DFT results

| crystal | space group | system | method | remark | Huang–Rhys factor S for relaxation in charge state 0 from the geometry of charge state +1 |
|---|---|---|---|---|---|
| InGaZnO4 | P2/m, monoclinic | P_O, with its cations ordered, on the O site with 2 Ga + 2 Zn neighbours at a mean 2.03 Å, net spin 0 μB at charge +1 and 1 μB at charge 0, in a metastable form at charge +1 | HSE06 | one charge is never the lowest (negative U); one vibration describes it poorly; from an extrapolated curve; such values missed their lab check | 120 |